DFT results

Crystal & Symmetry & System & Functional & Remark & Result \\
\hline
β-MoSi₂ & - & Crᵢ defect & hybrid DFT (HSE06) & a lower state may be missing; a charge may not be stable; a further charge may be stable; this method missed its lab check & most positive stable charge 1 e \\
adsorbate-free Mo (110) facet & - & F atom (in F3W; bonded to W) of the adsorbed product of the step WF4* → WF3* + F* (earlier: WF6 dissociates at its bond to F, then the fragment gives F to the face), coverage 0.89 × 10¹⁴ cm⁻² & RPBE ΔSCF on r²SCAN+rVV10 geometries & not checked against measurements; the product may have lower forms & F 1s core-level shift (CLS) from F bound to W in gas-phase WF₆ after conversion to the vacuum scale by adding the adsorbate-free surface's work function -5.22 eV \\
reaction Ru(CH2CHCHCH2)(CO)3(g) + 1/3 (CH3)3CNH2(g) → Ru(s) + CH2CHCHCH2(g) + 5/6 CH3CCH(g) + 3/2 CO2(g) + 1/3 HCN(g) & - & - & ωB97M-V with measured sublimation enthalpies & this method missed its lab check & reaction enthalpy at 298 K 1.18 eV \\
near-interfacial V_Si center in a Si₄O₅N₂-on-Si(001) stack & - & d = 3.3 Å into Si from interface 2, 4 bonded Si neighbours & hybrid DFT (HSE06) & one site in one model; the carrier is trapped on other atoms nearby & net spin moment, q = +1 1 μ_B; shortest Si-Si distance across the vacancy in charge state +1 2.49 angstrom; max. Hirshfeld spin per atom (Si, q = +1) 0.53 μ_B \\
gaseous OsOF3⁺ & - & triplet, cation of: trifluorooxoosmium & ωB97X-D3(BJ) & - & vibrational zero-point energy 0.275 eV; min. harmonic vib. freq. 80 cm^-1; max. harmonic vib. freq. 1135 cm^-1 \\
4H-SiC & P63mc & S on C's site next to interstitial H, 4H polytype, charge +1, Cs symmetry, local vibrational mode: the 3rd highest of 3 & DFT (r2SCAN) & - & harmonic vibrational frequency 1317 cm^-1 \\
α-HgNa & - & crystal structure from r2SCAN, cell edges c, a, b in order of increasing length & r²SCAN + Boltzmann transport with a constant mean free path & not checked against measurements & three-axis average of the transverse orbital MR at a field-mean free path product of 100 T nm 3.2 %; three-axis average of the transverse orbital MR at a field-mean free path product of 1000 T nm 69 %; longitudinal orbital magnetoresistance Δρ/ρ at Bℓ = 100 T nm, averaged over three axes 1.5 %; longitudinal orbital magnetoresistance Δρ/ρ at Bℓ = 1000 T nm, averaged over three axes 24 % \\
clean monoclinic HfO₂(1̄11) surface & - & intact adsorbed Hf(NEtMe)4, coverage 0.76 × 10¹⁴ cm⁻² & r²SCAN on r²SCAN+rVV10 geometries & - & adsorbate-induced vacuum level shift relative to the adsorbate-free surface -0.63 eV \\
monolayer of MoS2, then modified (added O: 0.7 per nm²) & - & recoil ejection of O from the surface, 4.231 eV primary knock-on atom O in the topmost position, 1 O–S bond to the slab, directed along the normal toward vacuum, 1.40 nm² cell, 0 K, one simulation & r²SCAN molecular dynamics & - & upward displacement of the O atom at 8.63 fs 0.52 angstrom; upward displacement of the O atom at 27.52 fs 1.06 angstrom; upward displacement of the O atom at 48.52 fs 1.54 angstrom; upward displacement of the O atom at 72.52 fs 2.04 angstrom \\
gaseous Ni(CO)3(PH3)⁺ & - & doublet, cation of: tricarbonyl(phosphine)nickel & ωB97X-D3(BJ) & - & distance from the nickel centre to a ligand carbon atom 1.966 angstrom; Ni–P distance 2.325 angstrom; min ∠C-Ni-C 101 °; largest angle subtended at Ni by two C atoms 126 °; smallest C–Ni–P bond angle 101 °; ∠(C–Ni–P)_max 131 ° \\
c-Si & - & Ga_Si-Feᵢ associate, charge 0, spin 3/2, about C3v symmetry, nucleus: Ga with 4 Si at 2.33 to 2.44 Å and 1 Fe at 2.49 Å, part of the defect, 2.49 Å from the atom with the most spin & hybrid DFT (HSE06) & the isotropic part lacks core polarization & smallest-magnitude principal value of the ⁶⁹Ga hyperfine tensor -13.1 MHz; gallium-69 hyperfine parameter along the principal axis of second-strongest coupling -13.1 MHz; gallium-69 hyperfine parameter along the principal axis of strongest coupling -23.3 MHz \\
adsorbate-free Cu (111) facet & - & surface Cu atom (bonded to 9 Cu, and to Si of the adsorbate; level with the adsorbate-free surface's top heavy atom; Cu-Cu 2.49 to 2.59 Å, Cu-adsorbate Si 2.36 Å; one of 2 alike) beside reacted Si2H6 (split into 2 × SiH3 (on Cu)), coverage 1.14 × 10¹⁴ cm⁻² & PBEsol ΔSCF on r²SCAN+rVV10 geometries & its lab check passed, but had no case like this; other products may be lower & Cu 2p3/2 core-level binding energy relative to E_F (calibrated against one experimental peak) 932.98 eV; Cu 2p3/2 binding energy shift relative to the substrate peak 0.17 eV \\
amorphous Al2O3 with 7.2 OH per nm² & - & N atom (bonded to 2 C and Al, and to Al of the surface) of intact adsorbed Al(NMe2)3, coverage 0.90 per nm² & HSE06 ΔSCF on r²SCAN+rVV10 geometries & not checked against measurements; one small patch, and a learned potential made the glass; the surface is metastable, as it has a lower form; at best metastable, as a reacted form is lower; a bond of the surface opens & N 1s core-level shift vs. N bonded to 2 C and Al in gaseous tris(dimethylamido)aluminum 0.48 eV \\
a shorted capacitor of wurtzite Al0.67Sc0.33N (0001) between Rh(111) electrodes & - & 8 cation planes thick, ordered alloy with zigzag chains of the rarer cation, fcc Rh strained to fit the film, abrupt single-domain model, at the interface that the polarization points away from & r²SCAN+rVV10 & not checked against measurements & 2D density of Sc(film)···Rh(electrode) close contacts 15.7 per nm²; closest Sc(film)···Rh(electrode) contact 2.67 angstrom; average Sc(film)–Rh(electrode) bond length 3.18 angstrom \\
polar orthorhombic (space group No. 29) Hf₀.₅Zr₀.₅O₂ with Ca on 3.12% of cation sites, compensating V_O on 1.56% and uncompensated V_O on 1.56% of O sites & - & zero stress, single Zr₁₆Hf₁₅CaO₆₂ SQS, lowest-energy unconstrained switching path found, 32 f.u. reversed & HSE06 on r²SCAN+rVV10 geometries & the saddle is unconfirmed & theoretical E_gap (at the transition state) 2.34 eV \\
gaseous Zr(vinyl)(NMe2)3 & - & - & PBE0-D3(BJ) & - & μ 1.63 D; E_HOMO -6.03 eV; theoretical E_gap (HOMO-LUMO) 5.58 eV; E_ZPE 746.9 kJ/mol; standard molar entropy at 298 K 594 J/(mol K); harmonic ν̃ of the most intense IR band 2968 cm^-1 \\